Simulation summary

- C13H10N4S5 [C2]: PET-OMat-S+D3(BJ) (machine-learned potential) volume 12 Å³/atom